{"formula": "Pt2NiPdGe4", "sg": "P21", "case": "2 + 2 superlattice", "xc": "DFT (LDA)", "density of states within about 0.4 eV of the Fermi energy [states/eV per atom]": 0.322}